Simulation summary

1. rhombohedral ScInN₂ (space group R-3m), -0.8% biaxial strain in the (0001) plane: DFT-r2SCAN computed lowest direct bandgap 3.177 eV
2. orthorhombic dicalcium silicide, -3% uniaxial strain along [010]: DFT-r2SCAN computed lowest direct bandgap 0.707 eV [experiment: unstrained Ca2Si (Pnma): band gap 0.9 eV (298 K, from conductivity slope or optical absorption edge, not stated which)]
3. tetragonal HfZr₃O₈ (space group P-4m2): GW (G0W0 from PBEsol) computed lowest direct bandgap 5.819 eV
4. orthorhombic Ba₃Ti₂PbO₉ (space group Amm2): HSEsol computed lowest direct bandgap 2.811 eV
5. InGa2Al2As5 (space group R3m): DFT-PBEsol computed lowest direct bandgap 0.248 eV
6. KIO3 (space group P1): HSE06@PBE computed lowest direct bandgap 4.008 eV [experiment: optical gap 4.02 eV (single crystal, 298 K, optical absorption edge)]
7. tetragonal ScPbSe₂I (space group I-4m2), on the lattice of ScSnSe2I: HSEsol computed lowest direct bandgap 1.561 eV
8. cubic bismuth scandate (space group Pm-3m), on the lattice of BiRuO3: DFT-PBEsol computed lowest direct bandgap 1.084 eV
9. tetragonal Ge₂CO₂ (space group I-4m2), -2% biaxial strain in the (001) plane: HSE06@PBE computed lowest direct bandgap 2.852 eV
10. InGa5Al2Se8 (space group P3m1), -3% biaxial strain in the (0001) plane: DFT (LDA) computed lowest direct bandgap 1.396 eV
11. 3C-SiC (space group F-43m), +1% uniaxial strain along [110]: HSE06@PBE computed lowest direct bandgap 5.681 eV [experiment: unstrained SiC (3C, F-43m): smallest direct gap 6.0 eV (298 K)]
12. Zn3SSe2 (space group P3m1), -0.5% uniaxial strain along [1-100]: PBE+D3(BJ) computed lowest direct bandgap 1.430 eV